Computed values

1. monoclinic V2O5 [P2_1/c], sheet, 1 layer: r²SCAN+D3(BJ) ionisation energy 9.17 eV
2. rhombohedral CoNi3 [R-3m], (10-10) facet, 4.2 Å film: r2SCAN DOS near EF (about ±0.2 eV) 1.057 states/eV per atom, electron spin polarization in an energy window around EF -71.44 %, maximum spin magnetic moment on a single atom 2.065 Bohr magnetons